Calculated properties

1. Ge(001)-(2×1)-Cl surface, reaction GeH4(g) + Cl* → H* + GeH3Cl(g) (exchange with a surface group; the two bonds swap partners) at a surface Sn atom next to Ge, 2.56 nm² cell: transition-state theory on rev-vdW-DF2//r²SCAN+rVV10 (remark: not checked against measurements) base-10 logarithm of the per-site rate (s⁻¹, per free site) of barrier crossing from the gas at 1 Torr and 300 °C -7.3, base-10 logarithm of the per-site rate (s⁻¹, per free site) of barrier crossing from the gas at 1 Torr and 400 °C -5.8, base-10 logarithm of the per-site rate (s⁻¹, per free site) of barrier crossing from the gas at 1 Torr and 500 °C -4.7
2. Ta(HN(CH3)2)(N(CH3)2)2N adsorbed on N-terminated ε-TaN(10-11): RPBE//rev-vdW-DF2 (remark: the same calculation in rev-vdW-DF2 missed its lab check) formation energy (reference phases: Ta(s), CH4(g), NH3(g), H2(g)) 4.12 eV
3. isolated H⁰–Ni⁰ atom pair, lowest electronic state found, relative to the separate atoms: scalar-relativistic LDA (remark: not checked against measurements) E_int at R = 1.2 Å -2.855 eV
4. SiFN(CH3)2 adsorbed on Si-terminated tetragonal MoSi2(112): r²SCAN+rVV10//rev-vdW-DF2 (remark: the same calculation in rev-vdW-DF2 missed its lab check; the surface itself rearranges) formation energy relative to CH4(g), NH3(g), SiH4(g), HF(g) and H2(g) -0.74 eV
5. bare Ir(111), F atom (bonded to C; one of 2 alike) of intact adsorbed CF2, coverage 0.98 per nm²: RPBE ΔSCF on r²SCAN+rVV10 geometries (remark: its lab check passed, but had no case like this) BE(F 1s) relative to the Fermi edge with single-line experimental calibration 685.35 eV
6. first transition state in the aqueous cleavage of the B-N bond of B(OH)2-NHB(NH2)2 (a cluster model of boron nitride) by HF2⁻, 3 further explicit waters, etchant at 1 mol/L, associative path; at this point: B-F forms: ωB97M-V/SMD//B3LYP-D4 B–N(leaving group) Wiberg bond index 0.85, IAO net charge q(B) of the central atom 0.88 e, q_IAO(leaving N) -0.86 e, WBI(B–F, forming) 0.26
7. diamond cubic Si (Fd-3m), Al on Si's site next to interstitial C, charge 0, spin 1/2, about C2v symmetry, nucleus: Al with 1 C at 1.88 Å and 2 Si at 2.35 Å, part of the defect, 1.88 Å from the atom with the most spin: DFT-HSE06 (remark: the isotropic part lacks core polarization) aluminum-27 A-tensor principal value closest to zero -37.0 MHz, ²⁷Al principal hyperfine constant Aii (middle in magnitude) -39.3 MHz, aluminum-27 A-tensor principal value with the largest magnitude -40.3 MHz
8. clean TiN(100) versus amorphous SiO2 with a surface OH density of 4.1 per nm², initial uptake of MoCl5 after the inhibitor trimethoxy(phenyl)silane (100 Pa; a full layer wherever it stays), precursor at 10 Pa: transition-state theory on r²SCAN+rVV10 (no better than guessing on published processes) (remark: this method missed its lab check on sticking probabilities; first steps on ideal surfaces, not a film's selectivity; one patch of a glass that a learned potential made; the slab has a lower form; this approach missed its lab check on selectivity) log10 of the uptake rate on TiN(100) over that on SiO2 at 250 °C 1.0, log10 of the uptake rate on TiN(100) over that on SiO2 at 400 °C 1.8, log10 of the uptake rate on TiN(100) over that on SiO2 at 550 °C 2.2
9. gas-phase reaction CoCl2 + SiH4 → CoHCl + SiH3Cl: PBE0-D3(BJ) (remark: not checked against measurements; the saddle lies below the separated products; oxidative addition wasn't searched) Δ‡H (one step, 298 K, from separated reactants) 63.3 kJ/mol, Eyring activation entropy of one step at 298 K and 1 bar, with separated reactants as reference -112 J/(mol K)
10. 8-formula-unit CaTiO3 perovskite supercell with 1 La substituted for Ca and 1 Al for Ti, one quasi-random cell, stress-free, space group P1, pseudocubic axes a ≤ b ≤ c, single domain at 0 K and fixed strain: r²SCAN+rVV10 with PBEsol's Born charges and ε∞ (remark: this method missed its lab check; the cell is polar, so this may be a frozen ferroelectric's response; r2SCAN+rVV10 overestimates undoped CaTiO3's permittivity) ΔD/(ε0 ΔE) along b between E = ±1 MV/cm 137, change in b-axis polarization from 0 to 1 MV/cm, for the stiffer sign of the field 11.40 μC/cm², energy storage density at 1 MV/cm along b, in the stiffer direction 4.42 J/cm³, induced polarization ΔP at E = 1 MV/cm in the more polarizable sense of b 12.73 μC/cm², stored energy density U under an electric field of 1 MV/cm in the more polarizable sense along b 4.84 J/cm³
11. amorphous Si3N4 with 4.3 NH2 and 4.3 NH per nm², reaction Ru(dmbd)(CO)3 → Ru(dmbd)(CO)2* + CO (Ru(dmbd)(CO)3 = tricarbonyl(2,3-dimethylbutadiene)ruthenium) at a full inhibitor layer of acetylacetone (enol) (bound by Hacac + NH2* → C5H7O2* + NH3; 3.4 per nm²), less one molecule per cell,, 1.16 nm² cell: rev-vdW-DF2//r²SCAN+rVV10 (remark: not checked against measurements; a spectator ligand has slipped on or left its metal; its edge-sharing tetrahedra may be unusually reactive; one patch of a glass that a learned potential made; the slab has a lower form) overall reaction energy, separated reactants to separated products 2.30 eV
12. amorphous In-Ga-Zn oxide (In:Ga:Zn = 1:2:1), O atom (bonded to 2 In and 2 Zn; 3.00 Å from the defect) at interstitial H (charge -1; as a hydroxyl; nearest metals Zn at 2.3 Å, Ga at 2.4 Å, Zn at 2.9 Å, In at 2.9 Å and Ga at 3.0 Å): LAK on r²SCAN geometries (remark: such values missed their lab check; a learned potential made the glass; metals trap two of the electrons, and in HSE06 such forms are almost never as stable as charge +1; includes a lasting rearrangement of the glass) nuclear quadrupole coupling constant C_Q of ¹⁷O 2.36 MHz
13. 8-formula-unit SrTiO3 perovskite supercell with 4 Sn substituted for Ti, one quasi-random cell, stress-free, space group P1, pseudocubic axes a ≤ b ≤ c: DFT (LDA) (remark: not checked against measurements; omits the quantum motion that keeps real SrTiO3 non-polar; includes local shifts around the defects) polar displacement parallel to a averaged over titanium sites 0.008 Å, average Ti polar off-centering along b 0.041 Å, average polar displacement of Ti along c 0.040 Å
14. single Ti atom on free-standing ML 1H-MoSe2 with a pair of nearest-neighbour vacant Se columns: r²SCAN+rVV10 (remark: not checked against measurements; leaving the opening costs more) penetration barrier through the sheet from the landing site 0.86 eV, trans-sheet penetration energy barrier measured from the deepest adsorption or binding site 0.89 eV
15. sp²-hybridized amorphous BN, one Xe atom, at one cell's bottleneck, in a ring of 7 B and 7 N atoms, centred 0.94 Å from the nearest atom of the undisturbed glass, closest contact Xe to N 2.58 Å, at the transition state: r²SCAN+rVV10 (remark: the glass is a bond-switching model; bonds of the glass change) guest harm. vib. freq. (highest, glass fixed) 200 cm-1, ω_harm of the guest (2nd highest mode, fixed host) 180 cm-1
16. zinc-blende InP (F-43m), interstitial N: r²SCAN+rVV10 with HSE06 band edges (remark: a lower state may be missing) zero-phonon line (ZPL) for electron capture at q = +1 0.91 eV, structural relaxation energy after a defect of charge +1 captures an electron 0.38 eV, average phonon energy for electron capture in charge state +1 28 meV, lower-bound Huang-Rhys factor for capture of an electron by the defect with charge +1 13.6, classical energy barrier to non-radiative electron capture by the defect in charge state +1 0.18 eV, PL FWHM (300 K, electron capture, initial charge +1) 0.35 eV
17. clean (110) surface of RuAl, surface Ru atom (bonded to 6 Al and 4 Ru, and to C of the adsorbate; 0.1 Å above the adsorbate-free surface's top heavy atom; one of 2 alike) beside intact adsorbed CH3, coverage 1.00 per nm²: RPBE ΔSCF on r²SCAN+rVV10 geometries (remark: its lab check passed, but had no case like this; its calibration, in a metal, may not carry over) BE(Ru 3d5/2) relative to the Fermi edge with single-line experimental calibration 278.79 eV
18. amorphous In-Zn oxide (In:Zn = 1:3), In atom (bonded to 5 O; 3.36 Å from the defect) at an O vacancy holding two H (charge 0; as two H on metals; the missing O was bonded to 1 In and 3 Zn; nearest metals Zn at 1.9 Å, Zn at 2.1 Å, Zn at 2.2 Å, In at 2.3 Å and Zn at 3.0 Å): DFT-r2SCAN (remark: such values missed their lab check, which had only other elements; a learned potential made the glass) nuclear quadrupole interaction constant C_Q(¹¹⁵In) 137 MHz, asymmetry parameter of the nuclear quadrupole interaction 0.59
19. non-crystalline HfO2 with 6.7 surface OH groups per square nanometer, reaction O-[C5H13O2Si]* + Hf(NMe2)4 → O-Hf(NMe2)3* + [C5H13O2Si]NMe2* (Hf(NMe2)4 = tetrakis(dimethylamido)hafnium) at a full inhibitor layer of trimethoxy(propyl)silane (bound by Si(nPr)(OMe)3 + H* → SiC5H13O2* + CH4O; 2.5 per nm²), 1.19 nm² cell, gas at 10 Pa: transition-state theory on ωB97M-V//r²SCAN+rVV10 (remark: not checked against measurements; from a constrained structure, not a true saddle; one patch of a glass that a learned potential made; with estimated vibrations) log10 of the first-order rate constant for reaction of the adsorbed species, in s⁻¹, at 250 °C -23.5
20. gas-phase dissociation MoCpCl(CO)2 → MoCl(CO)2 + Cp: PBE0-D3(BJ)//ωB97X-D3(BJ) (remark: not checked against measurements; a ground state's spin is unsure) dissociation energy at 0 K 3.91 eV
21. non-crystalline Al2O3 with 7.2 surface OH groups per square nanometer, Si2H6 adsorbed, 1.11 nm² cell, gas at 10 Pa: transition-state theory on ωB97M-V//r²SCAN+rVV10 (remark: not checked against measurements; includes a surface proton's move; one patch of a glass that a learned potential made; the slab has a lower form) log10(θ) at adsorption-desorption equilibrium for the intact molecule, 250 °C, reactions ignored -5.6
22. GaN, Ge dopant on a N site (Ge_N), charge +1, spin 1, about C3v symmetry, nucleus: Ga with 3 N at 1.94 Å and 1 Ge at 2.26 Å, 2.26 Å from the atom with the most spin: r²SCAN on HSE06 geometries ⁶⁹Ga quadrupole coupling constant -2.33 MHz, atomic spin population (Voronoi partitioning) -0.002 electrons
23. cubic BAs (F-43m, No. 216): DFT-r2SCAN d(B–As) for the 4 closest As atoms 2.07 Å, longitudinal force constant ΦL(B–As) for the 4 As atoms nearest to B 8.2 eV/Å²
24. amorphous Ga-Zn mixed oxide with a molar Ga-to-Zn ratio of 1:5, Ga atom (neighbours O at 1.83, 1.85 and 1.87 Å; nearest metal Zn at 2.68 Å; 1.53 Å from the defect) with the most spin in its sphere at an O vacancy (charge +1; the missing O was bonded to 1 Ga and 3 Zn; nearest metals Ga at 1.5 Å, Zn at 1.9 Å, Zn at 2.2 Å, Zn at 2.3 Å and Zn at 3.4 Å): DFT-r2SCAN (remark: a learned potential made the glass; this form is never the stable one in HSE06) s-orbital spin population in the atom's PAW sphere 0.055 electrons, p-orbital spin population in the atom's PAW sphere 0.096 electrons, net spin of d character in the atom's projector augmented-wave sphere 0.013 electrons
25. bare Ru(0001) slab, S atom (bonded to 2 H, and to 2 Ru of the surface) of intact adsorbed H2S, coverage 0.99 per nm²: RPBE ΔSCF on r²SCAN+rVV10 geometries (remark: not checked against measurements; at best metastable, as a reacted form is lower) S 2p3/2 binding energy shift relative to S bonded to 2 H in gas-phase H2S, with the work function of the adsorbate-free surface added -1.17 eV
26. InGaZnO4 in the amorphous state, O atom (neighbours Ga at 1.88 Å (which has 5 O), Zn at 1.96 Å (3 O), In at 2.07 Å (4 O); 2.64 Å from the defect) at an O vacancy (charge +1; the missing O was bonded to 1 In, 1 Ga and 1 Zn; nearest metals Ga at 1.7 Å, Zn at 2.1 Å, In at 2.2 Å, Zn at 2.8 Å and Zn at 3.0 Å): DFT-r2SCAN (remark: a learned potential made the glass; this form is never the stable one in HSE06) s-orbital spin population in the atom's PAW sphere 0.002 electrons, p-orbital spin population in the atom's PAW sphere 0.052 electrons
27. Σ = 13 (510)[001] symmetrical tilt boundary in CsCl-type RhAl: DFT-PBEsol (remark: not checked against measurements) W_sep (work of separation) 4.03 J m⁻²
28. gaseous SiMe3(dmp), dmp: 3-dimethylaminopropyl: PBE0-D3(BJ) dipole moment μ 0.46 D, highest occupied molecular orbital (HOMO) energy -6.15 eV, computed HOMO–LUMO gap 5.90 eV, vibrational zero-point energy 731.0 kJ/mol, entropy at 298 K and standard pressure 511 J/(mol K), harmonic frequency of the strongest IR band 2931 cm-1
29. amorphous phase of In-Ga-Zn-O with 2:1:1 cation stoichiometry, O atom (bonded to 3 In and 1 Zn; 3.69 Å from the defect) at an O vacancy holding one H (charge -1; as H on metal; the missing O was bonded to 1 In and 2 Ga; nearest metals Ga at 1.9 Å, In at 2.0 Å, Ga at 2.7 Å, Zn at 3.1 Å and Zn at 3.3 Å): HSE06 on r²SCAN geometries (remark: such values missed their lab check; a learned potential made the glass; it may ionize in a larger cell; metals trap two of the electrons, and in HSE06 such forms are almost never as stable as charge +1) nuclear quadrupole coupling constant C_Q of ¹⁷O 2.94 MHz
30. gas-phase reaction BBr3(NH2Me) → BBr3 + MeNH2: CCSD(T)//PBE0-D3(BJ) DH_298 (bond dissociation enthalpy) 140.9 kJ/mol
31. [Al(H2O)6]³⁺ + C5H8NO2⁻ ⇌ [Al(C5H9NO2)(OH)(H2O)4]²⁺ + H2O in water, ligand, in any protonation state: L-prolinate: r²SCAN-D4/SMD//B3LYP-D4 with 12 explicit outer waters (remark: the same calculation in ωB97M-V/SMD missed its lab check; the method's mean absolute error on like measurements is 1.9 log units) log10 of the association constant at 25 °C 7.4
32. rutile GeO2, S dopant on an O site (S_O), neutral, 1e20 defects/cm³, averaged over directions: HSE06 (partly with r²SCAN force constants) + T-matrix and Boltzmann transport (remark: the same calculation in r2SCAN missed its lab check) lattice thermal conductivity κL at 300 K in the mass-only approximation for defect scattering 51.2 W/(m K), κ_lat at 300 K with the defect modeled as a pure force-constant perturbation 41.3 W/(m K)